Simulation summary

CdZnSeTe [R3m] was studied in MACE-MPA-0 (machine-learned potential), where its atomic volume equals 24 Å^3/atom.